First-principles data

We ran B2GP-PLYP-D3(BJ)//ωB97X-D3(BJ) on the gas-phase ion-pair formation e⁻ + Rh(SiH3)(CO)3 → Rh(CO)3⁻ + SiH3⁺ + e⁻ (remark: not checked against measurements) and found that its thermochemical reaction threshold ΔE(0 K) is 8.27 eV.

We ran CCSD(T)//ωB97X-D3(BJ) on e + MoSCl4 → Cl + MoSCl3+ + 2e (dissociative ionization, gas phase) (remark: not checked against measurements; some of this molecule's thresholds have a large triples correction) and found that its thermochemical reaction threshold ΔE(0 K) is 10.32 eV.

We ran r²SCAN-D4//ωB97X-D3(BJ) on the gas-phase ion-pair formation e⁻ + SnMe3(SiMe3) → SnMe2(SiMe3)⁺ + CH3⁻ + e⁻ (remark: not checked against measurements) and found that its thermochemical reaction threshold ΔE(0 K) is 8.76 eV.

We ran PBE0-D3(BJ)//ωB97X-D3(BJ) on the gas-phase dissociative ionization e⁻ + HfCp2Br2 → HfCpBr2 + Cp⁺ + 2 e⁻ (remark: not checked against measurements) and found that its thermochemical reaction threshold ΔE(0 K) is 12.14 eV.

When the gas-phase dissociative ionization e⁻ + 4-CF3C6H4NH2 → C6H6N (SMILES Nc1cc[c]cc1) + CF3⁺ + 2 e⁻ (parent molecule: 4-(trifluoromethyl)aniline) is calculated with ωB97M-V//ωB97X-D3(BJ), the thermochemical reaction threshold ΔE(0 K) is 13.86 eV.

We ran PBE0-D3(BJ)//ωB97X-D3(BJ) on the gas-phase ion-pair formation e⁻ + AlCl(SH) → AlCl⁺ + SH⁻ + e⁻ (remark: not checked against measurements) and found that its thermochemical reaction threshold ΔE(0 K) is 9.09 eV.

When dissociative ionization of gaseous C2F5COF to C2F5⁺ + FCO + 2e⁻ by electron impact (parent molecule: pentafluoropropionyl fluoride) is calculated with ωB97M-V//ωB97X-D3(BJ), the thermochemical reaction threshold ΔE(0 K) is 12.88 eV.

When the gas-phase dissociative ionization e⁻ + Si(NHSiMe3) → Si + NHSiMe3⁺ (rearranged) + 2 e⁻ is calculated with ωB97M-V//ωB97X-D3(BJ) (remark: not checked against measurements), the thermochemical reaction threshold ΔE(0 K) is 10.22 eV.

We ran ωB97M-V//ωB97X-D3(BJ) on the gas-phase DEA reaction CuCl(CO) + e⁻ → Cu(CO) + Cl⁻ (remark: not checked against measurements) and found that its thermochemical reaction threshold ΔE(0 K) is 1.48 eV.

When the gas-phase dissociative ionization e⁻ + RhMe(CO)4 → Rh(CO)4 + CH3⁺ + 2 e⁻ is calculated with B2GP-PLYP-D3(BJ)//ωB97X-D3(BJ) (remark: not checked against measurements), the thermochemical reaction threshold ΔE(0 K) is 11.87 eV.

We ran r²SCAN-D4//ωB97X-D3(BJ) on dissociative electron attachment to gas-phase SiF2(NCO) forming NCO⁻ and SiF2 (remark: not checked against measurements) and found that its thermochemical reaction threshold ΔE(0 K) is -0.12 eV.

We ran r²SCAN-D4//ωB97X-D3(BJ) on gas-phase negative ion formation via e⁻ + SnF(OH)2 → Sn(OH)2⁻ + F (remark: not checked against measurements) and found that its thermochemical reaction threshold ΔE(0 K) is 2.47 eV.

We ran B2GP-PLYP-D3(BJ)//ωB97X-D3(BJ) on gas-phase negative ion formation via e⁻ + ZrHCl2 → ZrHCl⁻ + Cl (remark: not checked against measurements) and found that its thermochemical reaction threshold ΔE(0 K) is 4.33 eV.

When the gas-phase dissociative ionization e⁻ + SOF3 → SOF2 + F⁺ + 2 e⁻ is calculated with ωB97M-V//ωB97X-D3(BJ) (remark: not checked against measurements), the thermochemical reaction threshold ΔE(0 K) is 18.36 eV.

When the gas-phase ion-pair formation e⁻ + tBuOH → OtBu⁺ (rearranged) + H⁻ + e⁻ (parent molecule: tert-butanol) is calculated with r²SCAN-D4//ωB97X-D3(BJ) (remark: not checked against measurements), the thermochemical reaction threshold ΔE(0 K) is 9.50 eV.

We ran r²SCAN-D4//ωB97X-D3(BJ) on the gas-phase dissociative electron attachment e⁻ + Ir(allyl)(CO)2 → Ir(CO)2 + allyl⁻ (remark: not checked against measurements) and found that its thermochemical reaction threshold ΔE(0 K) is 3.07 eV.

When the gas-phase dissociative ionization e⁻ + AlMe(NCO) → AlMe + NCO⁺ + 2 e⁻ is calculated with B2GP-PLYP-D3(BJ)//ωB97X-D3(BJ) (remark: not checked against measurements), the thermochemical reaction threshold ΔE(0 K) is 15.63 eV.

When dissociative electron attachment to gas-phase CuO producing Cu⁻ and O is calculated with PBE0-D3(BJ)//ωB97X-D3(BJ) (remark: not checked against measurements), the thermochemical reaction threshold ΔE(0 K) is 1.61 eV.

We ran B2GP-PLYP-D3(BJ)//ωB97X-D3(BJ) on the gas-phase dissociative electron attachment e⁻ + AlBr3(NHMe2) → AlBr2(NHMe2) + Br⁻ (remark: not checked against measurements) and found that its thermochemical reaction threshold ΔE(0 K) is 1.38 eV.

When the gas-phase ion-pair formation e⁻ + Li(dmae) → Li⁺ + dmae⁻ + e⁻ (dmae: 2-dimethylaminoethoxo) is calculated with r²SCAN-D4//ωB97X-D3(BJ) (remark: not checked against measurements), the thermochemical reaction threshold ΔE(0 K) is 7.69 eV.

We ran r²SCAN-D4//ωB97X-D3(BJ) on the reaction ReOF2(g) + e⁻ → ReF2⁺(g) + O⁻(g) + e⁻ (remark: not checked against measurements) and found that its thermochemical reaction threshold ΔE(0 K) is 14.56 eV.

When the gas-phase ion-pair formation e⁻ + MoCp2Me → MoCp2⁺ + CH3⁻ + e⁻ is calculated with PBE0-D3(BJ)//ωB97X-D3(BJ) (remark: not checked against measurements), the thermochemical reaction threshold ΔE(0 K) is 7.61 eV.

When the gas-phase ion-pair formation e⁻ + SbH2(SMe) → SbH(SMe)⁺ + H⁻ + e⁻ is calculated with PBE0-D3(BJ)//ωB97X-D3(BJ) (remark: not checked against measurements), the thermochemical reaction threshold ΔE(0 K) is 9.41 eV.

We ran ωB97M-V//ωB97X-D3(BJ) on the gas-phase dissociative ionization e⁻ + GeH2(OMe)2 → GeH2(OMe) + OCH3⁺ (rearranged) + 2 e⁻ (remark: not checked against measurements) and found that its thermochemical reaction threshold ΔE(0 K) is 10.99 eV.